According to WC, orthorhombic PdPtGeSi (#31) has an electronic density of states near the Fermi level (within about 0.4 eV) of 0.265 states/eV per atom.
At the PBEsol level, the (100) surface of HfTiO4 (P-421m) (4.7 Å film) shows a computed smallest valence-to-conduction band gap at the same k-point of 3.722 eV.
At the PBE level, a neutral Y vacancy in rhombohedral LuYO3 (#155) (30-site supercell) shows an average outward breathing displacement of the defect's nearest neighbours of 0.307 Å and a max. displacement of host atoms of 0.473 Å.
According to optB88-vdW, hexagonal PbGaIr2 (#187) (remark: doubtful) has an electronic density of states near the Fermi level (within about 0.2 eV) of 0.434 states/eV per atom.